We ran DFT-r2SCAN on a B_{i} center in zinc-blende boron nitride (N↑ − N↓ equivalent to 1 μB at q = +2 and 0 μB at q = +1) (remark: one charge is never the lowest (negative U); one vibration describes it poorly; such barriers missed their lab check, and real ones can be far lower) and found that its classical barrier for hole capture at charge state +1 (configuration-coordinate diagram) is 0.12 eV. We ran HISS on V_O–S complex near the a-SiO2/a-InGaZnO4 interface (1.3 angstroms inside the InGaZnO4 (amorphous) from interface 1) (remark: one site in one model; the passivant doesn't stay bonded at the defect; includes a wider rearrangement of the stack; an unsure charge correction; its depth differs with its charge; the same calculation in HSE06 missed its lab check) and found that its Fermi level above the amorphous InGaZnO4 VBM at which charge states +6 and 0 have equal formation energy is 2.53 eV.